Simulation summary

According to PBEsol, PtPd2MnO6 (Cmmm, #65) (remark: doubtful: the cell and its end members may not have kept one structure) has an energy of mixing from MnPt3O6 and MnPd3O6 in the Cmmm structure of -0.865 meV/atom.